A (101) slab of PdTi2 (≈12 Å thick, Ti → Mg substitution at the outermost Ti sites) was studied in GGA-PBEsol, where its work function φ equals 3.34 eV.
Within LDA, the (100) CoTi4 surface in I4/m (10.5 Å thick layer) is found to have a work function φ of 3.63 eV.